Calculated properties

We ran r2SCAN-D4//ωB97X-D3(BJ) on gaseous Mo(CO)3(NH3) (name: amminetricarbonylmolybdenum) (remark: not checked against measurements) and found that its VIE is 7.54 eV, its adiabatic IP is 7.37 eV, its EA_v is 0.77 eV, its AEA is 0.89 eV and its vertical electron detachment energy of the anion is 0.93 eV.

When gaseous SnCl3(StBu) (name: (tert-butanethiolato)trichlorotin) is calculated with B2GP-PLYP-D3(BJ)//ωB97X-D3(BJ) (remark: not checked against measurements), the VIE is 9.51 eV, the adiabatic IP is 9.07 eV, the EA_v is 0.88 eV, the AEA is 2.03 eV and the vertical electron detachment energy of the anion is 3.30 eV.